Calculated properties

crystal; symmetry; system; method; remark; result
the gas-phase dissociative ionization e⁻ + SiCl2(OMe) → SiCl2 + OCH3⁺ (rearranged) + 2 e⁻; -; -; r2SCAN-D4//ωB97X-D3(BJ); not checked against measurements; thermochemical threshold Eth(0 K) 10.55 eV
low-density a-InGaZnO4 (ρ = 5.53 g/cm³); -; O atom (bonded to 2 In and 1 Zn at 1.91 to 2.08 Å), non-defective cell, melt-quench realization 2; HSE06 on r2SCAN geometries; "such values missed their lab check; a learned potential made the glass"; ¹⁷O NMR quadrupolar coupling parameter C_Q 4.94 MHz
oxygen vacancy (V_O) close to the interface between amorphous SiO2 and amorphous InGaZnO4; -; 6.3 Å into the amorphous InGaZnO4 from interface 2, total charge +2, reaction: H in the O vacancy + H on a nearby anion → the vacancy + H2; HISS; "one path at one site in one model; the end is hardly a minimum; not checked against measurements"; ETS − EFS 0.06 eV
second TS of hydrolytic Ge–Si bond scission by H2O in aqueous GeH(OH)2-SiH3 (a molecular model of SiGe); -; "3 further explicit waters, in pure water, direct path with no adduct; at this point: 2 H transfers"; ωB97M-V/SMD//B3LYP-D4; -; "intrinsic atomic orbital partial charge on the central germanium atom 1.49 e; IAO charge on the leaving Si -0.10 e"
half-monolayer (2×1) phase of O in triply coordinated sites on Mo(110); -; "Si atom (bonded to 3 H and N; Si-N 1.75 Å) of intact adsorbed trisilylamine, adsorption density 0.89 nm⁻²"; r2SCAN ΔSCF on r2SCAN+rVV10 geometries; "not checked against measurements; at best metastable, as a reacted form is lower"; "Si 2p3/2 core-electron binding energy shift (ΔCEBE) relative to Si attached to 3 H and N in an isolated SiH3(NSi2H6) molecule, once the adsorbate-free surface's work function is added -0.78 eV; initial-state part of the Si 2p3/2 shift (relative to Si bonded to 3 H and N in gaseous SiH3(NSi2H6), after adding the adsorbate-free surface's work function) 0.90 eV; final-state (screening) part of the Si 2p3/2 shift (relative to Si bonded to 3 H and N in gaseous SiH3(NSi2H6), after adding the adsorbate-free surface's work function) -1.68 eV"
polar orthorhombic (Pca21) ZrO2 with Ti on 12.5% of the cation sites; -; (111) film at +2% biaxial strain, one quasi-random Zr28Ti4O64 cell, single domain, axis 1 the long one and 3 along the polarization as counted from fluorite; LDA; not checked against measurements; "stiffness tensor element c44 72 GPa; stiffness tensor element c55 46 GPa; stiffness tensor element c66 98 GPa"
single potassium adatom on an unsupported perfect monolayer of h-BN; -; relaxed adsorbed position, 72 atoms per periodic cell of the sheet; r2SCAN+rVV10; -; "energy of the highest occupied state referenced to the atom-side vacuum level -2.57 eV; LUMO energy relative to the vacuum level on the atom's side -1.73 eV"
an isolated pair of neutral Na and Fe atoms; -; lowest electronic state found, relative to the separate atoms; scalar-relativistic CCSD(T); not checked against measurements; "pair potential V(r) at r = 0.15 Å 9828.0 eV; pair potential V(r) at r = 0.2 Å 5587.9 eV; pair potential V(r) at r = 0.25 Å 3511.1 eV; pair potential V(r) at r = 0.3 Å 2379.4 eV; pair potential V(r) at r = 0.35 Å 1621.9 eV; pair potential V(r) at r = 0.4 Å 1114.9 eV"
wurtzite-structure AlN with 33.3% of its cation sites occupied by In; -; (0001) film, equibiaxial strain 0%, one SQS realization, cell contents Al32In16N48; r2SCAN+rVV10; this method missed its lab check; "optical dielectric constant normal to the c-axis 5.01; optical dielectric constant along the c-axis 5.23"
bare rhodium(111); -; "reaction BuSH → SBu* + H* (by S-H scission; BuSH = butanethiol), 10 Pa gas pressure, 0.99 nm² cell"; transition-state theory on rev-vdW-DF2//r2SCAN+rVV10; "this method missed its lab check on sticking probabilities; its electronic state is in doubt; r2SCAN+rVV10's magnetism here may be an artefact"; "Arrhenius parameter Ea for the rate constant from the adsorbed state at 250 °C 0.09 eV; log10 of the rate constant from the adsorbed state in s⁻¹ at 250 °C 11.7; log10(k_−1/s⁻¹) for the reverse step at 250 °C 1.0; base-10 logarithm of the reactive sticking coefficient, 250 °C 0.0"
a 5-atom Nb cluster on monolayer MoS2; -; lowest form found, unreacted with the surface; PBEsol; "the same calculation in r2SCAN+rVV10 missed its lab check; rests on an intact structure that is metastable against reacting with the surface"; "energy per atom to break the cluster up completely into isolated adatoms on the surface 2.24 eV; energy required to detach a single atom from the cluster onto the bare surface as an isolated adatom 2.84 eV; energy per metal atom referenced to the bulk phase of the metal 2.28 eV; ΔE of fission into supported clusters of size 3 and 2 2.85 eV"
Si(111), with one H on each top Si atom; -; "reaction Si-H* + Si2Cl6 → Si-Si(SiCl3)Cl2* + HCl (ligand exchange on a hydrogen-ended surface; SiCl3 = trichlorosilyl), 1.15 nm² cell"; r2SCAN+rVV10; its k-points omit Γ, so the gap may be too wide; lowest unoccupied energy level of the product slab with respect to vacuum, without any gaseous by-product -4.04 eV
Ge(111) terminated with one Cl per outermost Ge atom; -; "etch step (*Ge)GeCl3 → *GeCl + GeCl2(g) (GeCl2 leaving; once the site has reacted with 2 HCl), surface unit cell of 1.25 nm²"; HSE06-D3(BJ)//r2SCAN+rVV10 with a CCSD(T) cluster correction; "r2SCAN+rVV10 missed its lab check on desorption; includes the strain of a crowded layer"; "reaction energy including product desorption -0.04 eV; E_des of the gaseous product 0.40 eV"
organosilicate glass (SiCOH) with two methyl groups to three Si (modelled as Si27C18O45H54); -; reaction Si-O + HCl → Si-Cl + H-O of one molecule with one Si-O bond, at one 1.64 Å bond picked for a low product, with the attacked Si bonded to 3 O and 1 C, and the leaving O to 2 Si at an angle of 140° to the bond, at the transition state; r2SCAN+rVV10; the glass is a bond-switching model; "Bader charge on Si at the site of attack 3.05 e; atoms-in-molecules (AIM) net charge of the leaving oxygen -1.52 e; Bader charge on the Cl atom of the molecule -0.75 e; Bader charge of the transferred hydrogen 0.66 e"
Ge3≡Ge• dangling bond near the HfO2/Ge(001) interface; -; 0.6 Å deep in Ge, interface 2, bottom Ge(001)/HfO2 interface; TASK; "one site in one model; one charge is only metastable; the same calculation in HSE06 failed its lab check on Si and SiC"; "Fermi energy relative to the Ge VBM at which charge states +1 and 0 are equally stable -0.54 eV; Fermi energy relative to the Ge VBM at which charge states 0 and -1 are equally stable -0.16 eV"
cubic iridium (Ir); Fm-3m, No. 225; suspended 0.65 nm diameter [100]-oriented nanowire, 9 atoms per period; RPBE on rescaled r2SCAN geometries; "functionals differ widely on its moments; its moments gain little, and may vanish with more k-points"; electronic density of states at the Fermi energy, N(EF) 1.93 states/(eV atom)
extra Si atom adsorbed on the terminating Si layer of MnP-type RhSi(011); -; ideal surface with the energetically preferred termination; r²SCAN; not checked against measurements; effective formation energy with chemical potentials set by the stoichiometric bulk crystal at 300 °C 0.43 eV
La2RhSi3; P6/mmm; r2SCAN structure; LAK; -; "a-axis ρ₀λ figure of merit in the constant-mean-free-path approximation 36.1 ×10⁻¹⁶ Ω m²; ρ₀λ product along c (constant mean free path approximation) 25.7 ×10⁻¹⁶ Ω m²; product of bulk resistivity and electron mean free path ρ0λ (constant λ, conductivity averaged over directions) 31.8 ×10⁻¹⁶ Ω m²"
bare Cu(111); -; HfCl4 adsorbed, 0.88 nm² cell; rev-vdW-DF2//r2SCAN+rVV10; this method missed its lab check on desorption; molecular adsorption energy (negative if bound) -0.72 eV
SiHCl* → SiH* + Cl* on the Si-terminated tetragonal WSi2(112) surface; -; -; harmonic transition-state theory on optB88-vdW//rev-vdW-DF2; the same calculation in rev-vdW-DF2 missed its lab check on barriers; "log10 of the forward rate coefficient in s⁻¹ at 200 °C 9.6; log10 of the forward rate coefficient in s⁻¹ at 300 °C 10.0; log10 of the forward rate coefficient in s⁻¹ at 400 °C 10.4"
self-trapped-hole peroxide state (q = +2) in a-In-Ga-Zn-O with In:Ga:Zn = 3:1:1; -; within a few Å of an O site at the valence band maximum, originally coordinated to one Zn (1.93 Å) and three In (2.15, 2.22, 2.26 Å); DD-PBE0; "a learned potential made the glass; not checked against measurements, and a related check on crystals missed; one site in one model"; "transition level ε(2+/0) measured down from the CBM 1.74 eV; transition level ε(2+/0) measured from the VBM 1.37 eV"
amorphous WO3 slab with a surface OH density of 4.1 per nm², modeling the native oxide on tungsten; -; "reaction [C2H3O2]* + HfCl4 → Cl* + [C2H3O2]HfCl3 at a full inhibitor layer of acetic acid (bound by AcOH + OH* → C2H3O2* + H2O; 3.4 per nm²), 10 Pa gas pressure, 1.46 nm² cell"; transition-state theory on r2SCAN+rVV10; "not checked against measurements; an unconfirmed saddle; one patch of a glass that a learned potential made; with estimated vibrations"; "log10 of net reaction events per site per second at 150 °C, disregarding competing reactions -11.7; log10 of net reaction events per site per second at 250 °C, disregarding competing reactions -7.8; log10 of net reaction events per site per second at 350 °C, disregarding competing reactions -6.7"
wurtzite AlN with 8.33% Li and 8.33% P on the cation sublattice; -; single-domain, fully relaxed Al40Li4P4N48 supercell, one special quasi-random structure; PBEsol; the same calculation in r2SCAN+rVV10 missed its lab check; "piezoelectric coefficient d33 7.4 pm/V; piezoelectric coefficient d31 -2.9 pm/V; piezoelectric coefficient d15 -3.1 pm/V; effective piezoelectric coefficient d33,f of a clamped film along c 5.24 pm/V"
1.56 at.% In-substituted Si (Fd-3m, impurity density 7.7×10²⁰ cm⁻³); -; periodic neutral impurities, r2SCAN lattice of the undoped host, spin-orbit coupling neglected; HSE06 on r2SCAN geometries; not checked against measurements; "Fermi velocity relative to that of the undoped band, corrected for supercell zone folding 0.97; band-unfolding weight on the Fermi surface 71 %; site-projected band weight on In (Fermi surface) 10 %; projection of the pristine host band onto the atom the dopant replaces, at the Fermi surface 1.6 %"
monoclinic CuAl; C2/m, No. 12; randomly distributed Al vacancies, defect-to-lattice-site ratio 6.0:100, corresponding to 12% of the aluminum positions; LDA on PBEsol geometries; -; electronic density of states at the Fermi energy, N(EF) 0.27 states/(eV atom)
4H-polytype SiC(0001) covered by H; -; "reaction CH4(g) + H* → CH3* + H2(g) (exchange with a surface group; the two bonds swap partners) at a surface Si atom, surface cell area 0.98 nm²"; r2SCAN+rVV10; -; "ZPE shift of the forward reaction barrier, from the adsorbed state -0.08 eV; ZPE correction to the apparent activation barrier, measured from the separated reactants -0.06 eV; ΔZPE_ads before reaction 0.02 eV; zero-point correction to ΔE_rxn, from the separated reactants to the separated products -0.17 eV"
gallium(III) arsenide (GaAs); -; v_{As}, charge -1, atom: Ga with 3 As at 2.49 to 2.70 Å and 1 Ga at 2.78 Å, 2.1 Å from the defect; HSE06 ΔSCF on r2SCAN geometries; "such values missed their lab check, which had only other elements; one k-point can split like atoms by about 0.3 eV"; binding-energy shift of the Ga 2p photoemission peak from its position in the defect-free material -0.43 eV
rutile cell of 8 TiO2 formula units with 2 Ti replaced with Ga and 1 O atom removed; -; lowest-energy configuration found, (110) film under 0% biaxial strain, space group Cm, ideal rutile axes with a ≤ b; r2SCAN+rVV10; "not checked against measurements; for one orientation of the dopants"; "length of lattice vector a 4.581 Å; b lattice parameter 4.581 Å; lattice constant c 2.974 Å; cell volume divided by the number of formula units 31.19 Å³; largest deviation of α, β or γ from 90° 1.8 degrees"
H-adsorbed wurtzite ZnO(10-10) (11.9 atoms/nm², initially bare); -; surface unit cell of 1.34 nm²; RPBE//r2SCAN+rVV10; -; shift of the vacuum level from the unmodified surface, relative to the potential deep in the slab 0.75 eV
gaseous GeMe3(CH2tBu); -; name: trimethyl(neopentyl)germane; ωB97M-V//ωB97X-D3(BJ); not checked against measurements; "IE_v 9.45 eV; adiabatic ionization potential 8.44 eV"
reaction Al(CH3CH(CH2)CH3)2(CH2CHCH2)* → Al(CH3CH(CH2)CH3)(CH2CHCH2)* + CH3CH(CH2)CH3* on Al/Co-terminated CoAl(110); -; -; rev-vdW-DF2; "this method puts whole depositions too far uphill; a bond is so stretched that an adsorbate may be little more than its pieces; the program warned about an electronic state"; energy change of the surface reaction, each species adsorbed on its own -0.31 eV
the reaction BBB* → B2* + B* on Si-terminated PtSi(011) (axes b < a < c); -; -; rev-vdW-DF2; not checked against measurements; energy change of the surface reaction, each species adsorbed on its own 1.00 eV